Computed values

HSE06 on r2SCAN geometries gives a Zn atom (bonded to 4 O; 2.98 Å from the defect) at interstitial H (charge -1; as H on metal; nearest metals Zn at 1.7 Å, Ga at 1.8 Å, Ga at 2.7 Å, Zn at 2.8 Å and Zn at 3.0 Å) in a-GaZnO (Ga:Zn = 1:2) (remark: such values missed their lab check; a learned potential made the glass; usually not the lowest form at this charge; includes a lasting rearrangement of the glass) an electric quadrupole interaction constant C_Q(⁶⁷Zn) of 26.1 MHz.

LAK on r2SCAN geometries predicts that a Zn atom (bonded to 4 O; 3.80 Å from the defect) at interstitial H (charge -1; as a hydroxyl; nearest metals Zn at 2.5 Å, Zn at 2.6 Å, Zn at 2.7 Å, In at 2.9 Å and Zn at 3.2 Å) in a-InZnO (In:Zn = 1:1) (remark: such values missed their lab check; a learned potential made the glass; it may ionize in a larger cell; metals trap two of the electrons, and in HSE06 such forms are almost never as stable as charge +1) has an electric quadrupole interaction constant C_Q(⁶⁷Zn) of 35.6 MHz.

LAK on r2SCAN geometries gives a Zn atom (bonded to 5 O at 1.92 to 2.34 Å) in a-InZnO (In:Zn = 2:1) (pristine structure from quench run 4) (remark: such values missed their lab check; a learned potential made the glass) an electric quadrupole interaction constant C_Q(⁶⁷Zn) of -18.9 MHz.

LAK on r2SCAN geometries predicts that a Zn atom (bonded to 4 O at 1.90 to 1.99 Å) in non-crystalline In–Ga–Zn oxide with [In]:[Ga]:[Zn] = 1:4:1 (pristine structure from quench run 7) (remark: such values missed their lab check; a learned potential made the glass) has an electric quadrupole interaction constant C_Q(⁶⁷Zn) of -16.6 MHz.

r2SCAN with semicore states gives a Zn atom (bonded to 4 O at 1.95 to 1.97 Å) in amorphous In-Ga-Zn oxide (In:Ga:Zn = 3:2:1) (defect-free, quenched sample 3) (remark: such values missed their lab check; a learned potential made the glass; the sign means little, as η is near 1) an electric quadrupole interaction constant C_Q(⁶⁷Zn) of 10.8 MHz.

r2SCAN predicts that a Zn atom (bonded to 4 O; 3.68 Å from the defect) at an O vacancy holding one H (charge -1; as H on metal; the missing O was bonded to 2 In and 2 Zn; nearest metals In at 2.2 Å, In at 2.3 Å, Zn at 2.4 Å, Ga at 2.9 Å and Zn at 3.0 Å) in amorphous In-Ga-Zn oxide (In:Ga:Zn = 2:1:3) (remark: such values missed their lab check; a learned potential made the glass; it may ionize in a larger cell; metals trap two of the electrons, and in HSE06 such forms are almost never as stable as charge +1; the sign means little, as η is near 1) has an electric quadrupole interaction constant C_Q(⁶⁷Zn) of -12.0 MHz and a η (EFG) of 0.92.

r2SCAN with semicore states predicts that a Zn atom (bonded to 4 O at 1.96 to 2.05 Å) in a-GaZnO (Ga:Zn = 2:1) (pristine structure from quench run 4) (remark: such values missed their lab check; a learned potential made the glass; the sign means little, as η is near 1) has an electric quadrupole interaction constant C_Q(⁶⁷Zn) of 18.5 MHz.

r2SCAN predicts that a Zn atom (bonded to 4 O; 2.31 Å from the defect) at an O vacancy holding one H (charge +1; as H on metal; the missing O was bonded to 4 Zn; nearest metals Zn at 1.9 Å, Zn at 2.0 Å, Zn at 2.2 Å, Zn at 2.3 Å and Zn at 2.7 Å) in a-InZnO (In:Zn = 1:5) (remark: such values missed their lab check; a learned potential made the glass; the sign means little, as η is near 1) has an electric quadrupole interaction constant C_Q(⁶⁷Zn) of -27.1 MHz and a η (EFG) of 0.93.

HSE06 on r2SCAN geometries predicts that a Zn atom (bonded to 4 O; 3.61 Å from the defect) at interstitial H (charge -1; as H on metal; nearest metals Ga at 1.6 Å, Ga at 1.9 Å, Zn at 3.1 Å, In at 3.1 Å and Ga at 3.4 Å) in amorphous In-Ga-Zn oxide (In:Ga:Zn = 2:1:2) (remark: such values missed their lab check; a learned potential made the glass; usually not the lowest form at this charge; includes a lasting rearrangement of the glass) has an electric quadrupole interaction constant C_Q(⁶⁷Zn) of 17.2 MHz.

HSE06 on r2SCAN geometries predicts that a Zn atom (bonded to 4 O; 3.52 Å from the defect) at an O vacancy with one H 2.1 Å away (charge -1; as H on metal; the missing O was bonded to 3 Ga; the metals nearest to the vacant site are Ga at 1.5 Å, Ga at 1.7 Å, Ga at 2.5 Å, Ga at 3.5 Å and Zn at 3.5 Å) in a-GaZnO (Ga:Zn = 5:1) (remark: such values missed their lab check; a learned potential made the glass; metals trap two of the electrons) has an electric quadrupole interaction constant C_Q(⁶⁷Zn) of 41.4 MHz.

r2SCAN with semicore states predicts that a Zn atom (bonded to 5 O at 1.93 to 2.48 Å) in non-crystalline In–Ga–Zn oxide with [In]:[Ga]:[Zn] = 1:2:1 (pristine structure from quench run 6) (remark: such values missed their lab check; a learned potential made the glass) has an electric quadrupole interaction constant C_Q(⁶⁷Zn) of -15.6 MHz.

r2SCAN with semicore states predicts that a Zn atom (bonded to 4 O at 1.91 to 2.15 Å) in non-crystalline In–Ga–Zn oxide with [In]:[Ga]:[Zn] = 5:1:3 (pristine structure from quench run 5) (remark: such values missed their lab check; a learned potential made the glass) has an electric quadrupole interaction constant C_Q(⁶⁷Zn) of -33.8 MHz.

LAK on r2SCAN geometries predicts that a Zn atom (bonded to 4 O; 2.74 Å from the defect) at interstitial H (charge +1; as a hydroxyl; nearest metals In at 2.6 Å, In at 2.6 Å, In at 2.6 Å, Zn at 2.7 Å and Zn at 3.0 Å) in a-InGaZnO₄ (cooling rate 3 K/ps) (remark: such values missed their lab check; a learned potential made the glass) has an electric quadrupole interaction constant C_Q(⁶⁷Zn) of 19.3 MHz.

r2SCAN predicts that a Zn atom (bonded to 5 O; 2.85 Å from the defect) at interstitial H (charge +1; as a hydroxyl; nearest metals Ga at 2.4 Å, Ga at 2.5 Å, Ga at 2.6 Å, In at 2.8 Å and Zn at 2.8 Å) in non-crystalline In–Ga–Zn oxide with [In]:[Ga]:[Zn] = 2:3:1 (remark: such values missed their lab check; a learned potential made the glass; the sign means little, as η is near 1) has an electric quadrupole interaction constant C_Q(⁶⁷Zn) of 12.3 MHz and a η (EFG) of 0.97.

r2SCAN gives a Zn atom (bonded to 4 O; 2.73 Å from the defect) at an O vacancy (charge 0; the missing O was bonded to 1 In and 3 Zn; nearest metals Zn at 1.7 Å, Zn at 1.8 Å, In at 2.2 Å, Zn at 2.7 Å and In at 3.0 Å) in a-InZnO (In:Zn = 1:2) (remark: such values missed their lab check; a learned potential made the glass; it may ionize in a larger cell; includes a lasting rearrangement of the glass) an electric quadrupole interaction constant C_Q(⁶⁷Zn) of 20.5 MHz and a η (EFG) of 0.18.

LAK on r2SCAN geometries gives a Zn atom (bonded to 4 O and 1 H; to 4 O without the defect; 2.02 Å from the defect) at an O vacancy holding one H (charge -1; as H on metal; the missing O was bonded to 1 Ga and 3 Zn; nearest metals Ga at 1.8 Å, Zn at 2.0 Å, Zn at 2.0 Å, Zn at 2.6 Å and In at 3.3 Å) in non-crystalline In–Ga–Zn oxide with [In]:[Ga]:[Zn] = 1:3:6 (remark: such values missed their lab check; a learned potential made the glass; it may ionize in a larger cell; metals trap two of the electrons, and in HSE06 such forms are almost never as stable as charge +1) an electric quadrupole interaction constant C_Q(⁶⁷Zn) of 38.3 MHz.

r2SCAN gives a Zn atom (bonded to 3 O; 3.34 Å from the defect) at interstitial H (charge +1; as a hydroxyl; nearest metals Zn at 2.4 Å, Zn at 2.4 Å, Zn at 2.6 Å, In at 2.6 Å and In at 2.9 Å) in amorphous In-Zn oxide (In:Zn = 1:3) (remark: such values missed their lab check; a learned potential made the glass) an electric quadrupole interaction constant C_Q(⁶⁷Zn) of 53.3 MHz and a η (EFG) of 0.21.

LAK on r2SCAN geometries predicts that a Zn atom (bonded to 4 O; 2.78 Å from the defect) at an O vacancy with one H 2.2 Å away (charge -1; as H on metal; the missing O was bonded to 2 Ga and 1 Zn; the metals nearest to the vacant site are Ga at 1.6 Å, Zn at 1.7 Å, Ga at 2.7 Å, Zn at 3.1 Å and Zn at 3.2 Å) in non-crystalline In–Ga–Zn oxide with [In]:[Ga]:[Zn] = 1:1:2 (remark: such values missed their lab check; a learned potential made the glass; metals trap two of the electrons, and in HSE06 such forms are almost never as stable as charge +1; includes a lasting rearrangement of the glass) has an electric quadrupole interaction constant C_Q(⁶⁷Zn) of 10.8 MHz.

LAK on r2SCAN geometries gives a Zn atom (bonded to 4 O; 3.90 Å from the defect) at interstitial H (charge +1; as a hydroxyl; nearest metals Zn at 2.3 Å, Zn at 2.5 Å, Zn at 2.5 Å, Zn at 2.6 Å and Zn at 2.7 Å) in a-GaZnO (Ga:Zn = 1:5) (remark: such values missed their lab check; a learned potential made the glass) an electric quadrupole interaction constant C_Q(⁶⁷Zn) of 23.8 MHz.

LAK on r2SCAN geometries predicts that a Zn atom (bonded to 4 O; 2.78 Å from the defect) at an O vacancy (charge 0; the missing O was bonded to 2 Ga and 1 Zn; nearest metals Ga at 1.2 Å, Ga at 1.6 Å, Zn at 2.1 Å, Zn at 2.8 Å and Ga at 3.2 Å) in a-GaZnO (Ga:Zn = 1:1) (remark: such values missed their lab check; a learned potential made the glass; the sign means little, as η is near 1) has an electric quadrupole interaction constant C_Q(⁶⁷Zn) of 17.3 MHz.

HSE06 on r2SCAN geometries gives a Zn atom (bonded to 4 O; 2.67 Å from the defect) at interstitial H (charge -1; as H on metal; nearest metals Zn at 1.6 Å, Ga at 1.9 Å, Ga at 2.7 Å, Zn at 2.7 Å and Zn at 3.6 Å) in non-crystalline In–Ga–Zn oxide with [In]:[Ga]:[Zn] = 1:3:2 (remark: such values missed their lab check; a learned potential made the glass; usually not the lowest form at this charge; the sign means little, as η is near 1) an electric quadrupole interaction constant C_Q(⁶⁷Zn) of -18.0 MHz.

r2SCAN gives a Zn atom (bonded to 4 O; 3.39 Å from the defect) at an O vacancy (charge +2; the missing O was bonded to 1 In, 2 Ga and 1 Zn; nearest metals Zn at 2.2 Å, Ga at 2.3 Å, Ga at 2.4 Å, In at 2.5 Å and Zn at 3.4 Å) in non-crystalline In–Ga–Zn oxide with [In]:[Ga]:[Zn] = 3:1:2 (remark: such values missed their lab check; a learned potential made the glass) an electric quadrupole interaction constant C_Q(⁶⁷Zn) of 29.6 MHz and a η (EFG) of 0.30.

LAK on r2SCAN geometries predicts that a Zn atom (bonded to 4 O; 2.78 Å from the defect) at an O vacancy with one H 2.5 Å away (charge -1; as H on metal; the missing O was bonded to 2 In and 2 Zn; the metals nearest to the vacant site are In at 1.6 Å, In at 1.9 Å, In at 2.5 Å, Zn at 2.5 Å and Zn at 2.8 Å) in non-crystalline In–Ga–Zn oxide with [In]:[Ga]:[Zn] = 5:1:6 (remark: such values missed their lab check; a learned potential made the glass; it may ionize in a larger cell; metals trap two of the electrons, and in HSE06 such forms are almost never as stable as charge +1; includes a lasting rearrangement of the glass) has an electric quadrupole interaction constant C_Q(⁶⁷Zn) of 29.8 MHz.

LAK on r2SCAN geometries gives a Zn atom (with a share of the trapped electrons; neighbours O at 1.96 and 1.98 Å; H at 2.00 Å; nearest metal Ga at 2.47 Å; 1.53 Å from the defect) at an O vacancy holding one H (charge -1; as H on metal; the missing O was bonded to 1 In, 1 Ga and 1 Zn; nearest metals Zn at 1.5 Å, Ga at 1.8 Å, In at 2.0 Å, Ga at 2.7 Å and Zn at 3.5 Å) in non-crystalline In–Ga–Zn oxide with [In]:[Ga]:[Zn] = 2:1:1 (remark: such values missed their lab check; a learned potential made the glass; the structure isn't a minimum in HSE06; it may ionize in a larger cell; metals trap two of the electrons, and in HSE06 such forms are almost never as stable as charge +1) an electric quadrupole interaction constant C_Q(⁶⁷Zn) of 43.4 MHz and a η (EFG) of 0.38.

HSE06 on r2SCAN geometries predicts that a Zn atom (bonded to 4 O; 3.51 Å from the defect) at interstitial H (charge -1; as a hydroxyl; nearest metals Zn at 2.3 Å, Zn at 2.6 Å, In at 2.7 Å, In at 2.7 Å and In at 3.0 Å) in a-InZnO (In:Zn = 5:1) (remark: such values missed their lab check; a learned potential made the glass; it may ionize in a larger cell; metals trap two of the electrons, and in HSE06 such forms are almost never as stable as charge +1; includes a lasting rearrangement of the glass) has an electric quadrupole interaction constant C_Q(⁶⁷Zn) of -23.9 MHz.

LAK on r2SCAN geometries gives a Zn atom (bonded to 4 O; to 5 O without the defect; 2.39 Å from the defect) at an O vacancy (charge 0; the missing O was bonded to 3 In and 2 Zn; nearest metals In at 1.5 Å, In at 2.3 Å, In at 2.4 Å, Zn at 2.4 Å and Zn at 2.5 Å) in non-crystalline In–Ga–Zn oxide with [In]:[Ga]:[Zn] = 4:1:1 (remark: such values missed their lab check; a learned potential made the glass) an electric quadrupole interaction constant C_Q(⁶⁷Zn) of 19.2 MHz.

LAK on r2SCAN geometries predicts that a Zn atom (bonded to 4 O; 3.98 Å from the defect) at interstitial H (charge +1; as a hydroxyl; nearest metals Zn at 2.3 Å, Ga at 2.4 Å, Zn at 2.5 Å, Ga at 2.6 Å and Zn at 3.1 Å) in non-crystalline In–Ga–Zn oxide with [In]:[Ga]:[Zn] = 1:1:4 (remark: such values missed their lab check; a learned potential made the glass; includes a lasting rearrangement of the glass) has an electric quadrupole interaction constant C_Q(⁶⁷Zn) of 14.6 MHz.